DFT results

Task: estimate the v2-sregTM result for the (010) surface of CsPO2H2 (Pnma) (9.9 Å film).
Answer: calculated bandgap 4.92 eV

Q: What does r²SCAN give for Au4CuPd3(010) surface (C2/m, no. 12) (10.0 Å film) (remark: doubtful)?
A: The N(E) within ~0.2 eV of E_F is 0.377 states/eV per atom.

Task: estimate the r²SCAN result for Se(O) in corundum-type indium(III) oxide (R-3c, no. 167) (1 in 24).
Answer: lattice parameter a 5.566 Å, unit-cell edge length c 14.77 Å, avg. dopant–NN distance (4 neighbors) 2.493 Å and per-atom volume change ΔV/V_0 3.591 %

Task: estimate the GGA-PBEsol result for In2GaAl2As5 (C2).
Answer: calculated bandgap 0.67 eV

Task: estimate the LDA result for AsCdK(100) surface (P4/nmm, no. 129) (11.3 Å film) (remark: doubtful: it includes the strain energy of another functional's geometry).
Answer: surface energy σ 0.53 J/m2

Q: What does r2SCAN+SOC give for neutral La(Ir) (site 3 of 3) in Ge3Ir4La2Rh (P-4m2, no. 115) (30-atom cell, from the pure elements)?
A: The ΔE_f is 1.68 eV.

Task: estimate the r²SCAN result for Ag3Mg3Zn2 (Immm, no. 71).
Answer: calculated bandgap 0.00 eV

Task: estimate the r²SCAN result for AlIr2Mg2 (Immm, no. 71).
Answer: formation enthalpy -0.58 eV/atom

Task: estimate the r²SCAN result for neutral Vac(Cu) (site 4 of 5) in AuBi3Cu5Sn3 (P3m1, no. 156) (36-atom cell).
Answer: N(E) within ~0.4 eV of E_F 0.389 states/eV per atom

Q: What does HSE06+D3(BJ) give for BiSeCl (bismuth selenochloride) (P21/m, no. 11)?
A: The calculated bandgap is 1.62 eV.

Q: What does MACE-MPA-0 (machine-learned potential) give for a neutral Ge vacancy (site 1 of 2) in La8Ge5As (I-4) (28-atom cell, from the pure elements)?
A: The ΔE_f is 2.24 eV.

Task: estimate the HISS result for a (101)-oriented slab of CrNb4Si3 (about 9 Å thick, with V for the outermost Nb).
Answer: calculated bandgap 0.00 eV

Q: What does r²SCAN give for Ge3RuV12 (Pmmm, no. 47)?
A: The lattice parameter a is 4.734 Å, the lattice parameter b is 4.739 Å and the unit-cell edge length c is 9.463 Å.

Task: estimate the TM result for neutral Vac(Au) (next to 2 Si) in Au3Ba2Si (Pmm2, no. 25) (24-atom cell, from the pure elements) (remark: doubtful: it includes the strain energy of another functional's geometry).
Answer: ΔE_f 1.44 eV

Q: What does rVV10 give for a sheet of Ta2CrS6 (C2/m) (2 layers)?
A: The magnetization M is 0.27 μB/atom.

Task: estimate the HSE result for the (10-11) surface of NbCu2 (P6/mmm) (10.5 Å film) (remark: doubtful: it includes the strain energy of another functional's geometry).
Answer: surface energy σ 2.07 J/m2

Q: What does r2SCAN+rVV10 give for MgRu6V5(001) surface (Immm, no. 71) (12.6 Å film)?
A: The work function φ is 4.96 eV.

Task: estimate the MACE-MPA-0 (machine-learned potential) result for I3InSn (R-3, no. 148).
Answer: formation enthalpy -0.65 eV/atom

Task: estimate the GGA-PBEsol result for the (100) surface of AgCd2GaO4 (I-42m) (5.1 Å film).
Answer: ionisation energy 6.38 eV

Q: What does LDA give for neutral Ni(Pt) in Ni2PdPtSi2 (P4mm, no. 99) (24-atom cell, from the pure elements) (remark: doubtful: it includes the strain energy of another functional's geometry)?
A: The ΔE_f is 0.85 eV.

Q: What does rVV10 give for CsKSb3 (Fmmm, no. 69)?
A: The calculated HOMO-LUMO energy gap ΔE_HL is 0.000 eV.

Q: What does r²SCAN give for As3Cs2Mg2P3Zn6 (C2, no. 5)?
A: The electron effective mass m* is 0.24 mₑ.

Task: estimate the HSE result for Pt12HfIn7 (P-6m2) (close pair).
Answer: N(E) within ~0.4 eV of E_F 0.195 states/eV per atom

Q: What does r²SCAN give for CNbRuZr(11-20) surface (P-6m2, no. 187) (7.8 Å film)?
A: The N(E) within ~0.2 eV of E_F is 0.498 states/eV per atom.

Task: estimate the SevenNet-l3i5 (machine-learned potential) result for Fe2Pt2V(001) surface (C2/m, no. 12) (8.5 Å film).
Answer: surface energy σ 2.23 J/m2

Q: What does GGA-PBEsol give for MgIn4Ga4 (I4/mmm) (remark: doubtful)?
A: The N(E) within ~0.2 eV of E_F is 0.377 states/eV per atom.

Task: estimate the r²SCAN result for neutral Ge(Si) (site 3 of 7) in C3Ge4Si7 (Cm, no. 8) (42-atom cell).
Answer: mean outward NN displacement Δr around the defect 0.061 Å and maximum host-atom displacement Δr_max 0.061 Å

Task: estimate the r²SCAN result for Zr substituting for Ta in Ta3W5 (Im-3m) (1 in 12).
Answer: substitutional energy 1.00 eV

Q: What does HSE give for NiRu2(001) surface (Cmcm, no. 63) (6.3 Å film)?
A: The calculated bandgap is 0.00 eV.

Q: What does HSE give for neutral Vac(Ge) (next to 1 Si and 3 Sn) in ordered Sn0.4Ge0.2Si0.4 (P1, no. 1) (30-atom cell, from the pure elements) (remark: doubtful: it includes the strain energy of another functional's geometry)?
A: The ΔE_f is 2.75 eV.

Q: What does HISS give for the (11-20) surface of Ba2CdZnO2S2 (P3m1) (10.2 Å film)?
A: The CBM depth below vacuum is 1.63 eV.

Task: estimate the r²SCAN result for Sn substituting for Sb (site 3 of 4) in Na3InSb2 (P21/c) (1 in 16).
Answer: substitutional energy 1.24 eV